Computed values

[LDA] Ga2 N3 Sc1 (space group P3m1, no. 156): formation energy = -1.11 eV per atom
[PET-OMat-S (machine-learned potential)] cristobalite-type BPO₄, with the lattice vectors of BAsO₄: shear modulus (Hill average) = 63.21 GPa, Young's modulus (Hill average) = 128.1 GPa, elastic constant C11 = 136.5 GPa, elastic constant C12 = -51.22 GPa, elastic constant C13 = 25.78 GPa, elastic constant C33 = 150.7 GPa
[HSE06@PBE] SnGe2Si3N8 (space group C2/m), +2.4% uniaxial strain along [100]: calculated smallest direct gap = 2.260 eV
[PBE] As1 C1 Cs1 Y2 (space group P4mm, no. 99), -1% (001) biaxial strain: energy relative to the unstrained cell = 2.430 meV/atom, mean in-plane stress, positive in tension = -0.973 GPa
[PBE] ordered Cd₀.₅Zn₀.₅S (space group P4̄m2, no. 115): volume = 22.9 Å³ per atom
[vdW-DF2] HfZr2SiO8 (space group Pm): hole mass (harmonic mean over directions) = 2.280 m_e
[PBE] PdNi5Sn2 (space group Pmm2), +2.25% shear strain between [100] and [010]: density of states within about 0.2 eV of the Fermi level = 0.654 states/eV per atom, energy relative to the unstrained cell = 1.338 meV/atom, shear stress = 1.398 GPa
[LDA] Nb1 Re3 S4 Se4 (space group P3m1, no. 156) (remark: doubtful: it includes the strain energy of another functional's geometry): formation energy = -0.49 eV per atom